Computed values

| compound | case | method | remark | E_rel of OH next to two trapped electrons (charge -1, hydride taken as zero) [eV] |
|---|---|---|---|---|
| interstitial H in amorphous In-Zn-O with an In/Zn atomic ratio of 2/1 | mean over sites | DD-PBE0 | a learned potential made the glass; not checked against measurements; some of its traps are shallow in r2SCAN, and may ionise in a larger cell | -0.54 |
| interstitial H in amorphous InGaZnO4 of low density (4.75 g/cm³) | mean over sites | HSE06 (relaxed in HSE06) | a learned potential made the glass; not checked against measurements; some of its traps are shallow in r2SCAN, and may ionise in a larger cell | -0.59 |
| interstitial hydrogen in amorphous indium gallium zinc oxide (In:Ga:Zn = 2:2:1) | mean over sites | DD-PBE0 | a learned potential made the glass; not checked against measurements; some of its traps are shallow in r2SCAN, and may ionise in a larger cell | -0.53 |
| interstitial hydrogen in amorphous indium gallium zinc oxide (In:Ga:Zn = 4:1:1) | mean over sites | HSE | a learned potential made the glass; not checked against measurements; some of its traps are shallow in r2SCAN, and may ionise in a larger cell | -0.50 |